Computed values

At the DFT-r2SCAN level, the 197Au Mössbauer spectrum of Ag2AuAl (I4/mmm) shows a quadrupole splitting (Au) of -1.48 mm/s, a field gradient Vzz (Au) of -14.0 ×10²¹ V/m² and a field gradient's asymmetry (Au) of 0.00.